Calculated properties

VOF (space group Pnma), (100) surface plane, 10.5 Å thick film by MS1 → ionisation energy 4.93 eV
NbCrSr2O6 (space group C2/m) by PBEsol+DMFT (remark: not the ground state) → maximum PM-phase persistent d-shell moment 2.873 μ_B, largest instantaneous d-shell magnetic moment 3.035 μ_B
Co4Pt4Ni (space group I4/mmm), (110) surface, 11.2 Å film by GAM → WF 4.81 eV
BaOsBiO6 (space group P312), neutral F interstitial, 27-atom cell, from the pure elements by HSE06 (remark: doubtful: it includes the strain energy of another functional's geometry) → formation energy -2.50 eV
In3ScS6 (space group P21/m), (010) surface plane, 5.7 Å thick film by PBEsol → computed minimum direct band gap 1.163 eV
BaIrO5 (space group P-1) by HSE06 (remark: doubtful: a missing or small moment may come from starting with too little spin, or none) → electronic density of states near the Fermi level (within about 0.4 eV) 0.254 states/eV per atom
ZrTiO4 (space group Pmn21) by MS2 (remark: doubtful: it includes the strain energy of another functional's geometry) → enthalpy of formation -3.22 eV/atom [experiment: ZrTiO4 (Pbcn): formation enthalpy -2024.1 kJ/mol, or -3.4964 eV/atom (298 K)]
Hf2TeSeH2I2 (space group Pm) by MACE-MPA-0+D3(BJ) (machine-learned potential) → V/N 21.5 Å³ per atom
Co3CrTe4Br4 (space group P1) by r2SCAN+rVV10 (remark: doubtful: it includes the strain energy of another functional's geometry) → enthalpy of formation -0.50 eV/atom
inverse Heusler Mn2CoGa (space group F-43m), (110) surface, 6.0 Å film by PBEsol (remark: doubtful) → surface energy per unit area 2.61 J/m²
TiCsTe2 (space group C2/c), (001) surface plane, 8.8 Å thick film by LDA → magnetic moment per atom 0.25 μ_B/atom
Ti3CN2 (space group P4/nmm), (100) surface plane, 6.0 Å thick film by r2SCAN → mean nearest-neighbor separation 2.006 Å, film thickness t from the outermost nuclear positions 4.558 Å, shortest interatomic distance d_min 1.967 Å
InSbO3 (space group R-3), sheet, 1 layer by r2SCAN → conduction-band effective mass 0.76 m_0
Pb5Mg2Se7 (space group P-1), Mg(i)^{0} defect, relative to the pure elements, supercell of 28 atoms by LDA (remark: doubtful: it includes the strain energy of another functional's geometry) → formation energy 0.59 eV
Np2Na6O7N (space group Cmmm), pair in the close arrangement by r2SCAN → net magnetic moment of the simulation cell (spin only) 6 μ_B, maximum site-projected spin moment 2.195 μ_B
Al2B3As3Sb2 (space group C2), Ge(Al) defect (site 2 of 2), sublattice concentration 1/10 by LDA (remark: doubtful: it includes the strain energy of another functional's geometry) → ΔE_sub 1.30 eV
Ga2Zn2Au7 (space group Imm2), (010) surface plane, 6.2 Å thick film by HISS → computed band gap Eg 0.00 eV
V3SrO7 (space group Pmmn), Fe(V) defect (10-fold site), Fe doping level: 8.33% by r2SCAN → net magnetic moment of the simulation cell (spin only) 15 μ_B, maximum site-projected spin moment 3.569 μ_B
SnGa2Mg3O8 (space group Cm), Cu(Mg) defect (site 1 of 3), sublattice concentration 1/6 by r2SCAN → computed largest eigenvalue gap in the neighborhood of the Fermi level 0.850 eV, computed HOMO-LUMO energy gap ΔEHL 0.850 eV
IrNiCu2Ag3 (space group Cm) by r2SCAN+rVV10 → electronic density of states near the Fermi level (within about 0.4 eV) 0.739 states/eV per atom
CoRh7 (space group Fm-3m), V(Co)^{0} defect, rhodium-rich, 32 atoms/cell by r2SCAN (remark: not the ground state) → formation energy 1.56 eV
Ca2MgTl4Al2 (space group C2/m) by PBEsol → enthalpy of formation -0.18 eV/atom
Co7Ag5Cu2 (space group P3m1) by SevenNet-l3i5 (machine-learned potential) → C44 31.11 GPa, polycrystalline Poisson's ratio ν (Hill average) 0.370
Hf4TiSSe9 (space group Cm), sheet, 1 layer by HSE06+D3 → ionisation energy 6.02 eV